DFT results

With HSE06+BSE, we obtain for LaTiBiO₆ (lanthanum titanium bismuth oxide) (P312) (remark: doubtful) a ground-state direct-exciton binding energy of 0.548 eV and a refractive index n at 589 nm with electron-hole interaction of 2.354. With r2SCAN, we obtain for Hf₃CB₂ (I4/mmm) a calculated Eg of 0.00 eV. With HSE06, we obtain for CsZnAs (cesium zinc arsenide) (P6₃/mmc) an E_f of -0.51 eV atom⁻¹. Calculations on InGa₄N₄Sb (Cm) with r²SCAN+SOC (remark: doubtful: it includes the strain energy of another functional's geometry) yield an E_f of -0.18 eV atom⁻¹. Calculations on In₂Sn intermetallic (P6₃/mmc) with r²SCAN+SOC yield an E_f of 0.07 eV atom⁻¹. With r2SCAN, we obtain for Ag₂CdGeSe₃Te (Cm) (-0.8% (010) biaxial strain) an E_strained − E_unstrained of 0.812 meV atom⁻¹ and an average in-plane stress (tensile positive) of -0.586 GPa. With r²SCAN+SOC, we obtain for La₂Cu intermetallic (Pnnm) a mean atomic volume of 31.9 Å3/atom. Calculations on In₂BiSbSe₄ (P2/m) with PBEsol yield an E_f of -0.34 eV atom⁻¹. Calculations on Pb₂Hg₄Se₃S₃ (P1) with LDA yield a calculated direct band gap of 1.197 eV. Calculations on GeO₂ (Ama2) with PET-OMAD-S (machine-learned potential) yield a Voigt–Reuss–Hill shear modulus of 19.12 GPa, a modulus of elasticity (Hill average) of 46.78 GPa, a Poisson's ratio (Hill) of 0.223, a longitudinal acoustic velocity (polycrystalline average) of 3.899 km s⁻¹, a vt (polycrystal) of 2.327 km s⁻¹ and a Debye temperature from elastic wave velocities of 301.8 K. In the lab, GeO2 (amorphous) shows a Young's modulus of 43 GPa and a Poisson's ratio of 0.21. In the lab, GeO2 (rutile structure, P42/mnm) shows a shear modulus of 150.8 GPa (298 K, isotropic average). In the lab, GeO2 (rutile, P42/mnm) shows a longitudinal speed of sound of 8.56 km/s (298 K) and a transverse speed of sound of 4.902 km/s (293 K, Hill average of single-crystal elastic constants, ultrasonic pulse). In the lab, GeO2 (tetragonal, P42/mnm) shows a Debye temperature of 870 K. With HSE06, we obtain for Sc₂Co₃Ir₃B₄ (scandium cobalt iridium boride) (Cmmm) (remark: doubtful: it relaxed to a cell whose proportions differ from the given one's by over 8%) a mean density of states in a window of roughly ±0.4 eV centred on EF of 0.249 states/eV per atom, a Voigt–Reuss–Hill shear modulus of 140.8 GPa, a modulus of elasticity (Hill average) of 357.2 GPa, a maximum phonon frequency at Γ (simulation cell) of 888.8 cm-1, a ΔH_mix relative to ScIr₃B₂ (P6/mmm) and ScCo₃B₂ (P6/mmm) of 9.095 meV atom⁻¹ and a Poisson's ratio (Hill) of 0.268. Calculations on Ga₃PSb₂ (P3m1) ([0001], [11-20] shear strain component = +1.5%) with OFR2 yield a calculated Eg of 0.00 eV.